compound & symmetry & system & functional & remark & electron work function [eV] \\
\hline
PdK2Te2 & Immm & (100) surface, 6.0-Å-thick slab & DFT (PBEsol) & doubtful & 3.56 \\
Al3NiMn2 & P4/mmm & (101) surface, 8.0-Å-thick slab & HISS & - & 4.07 \\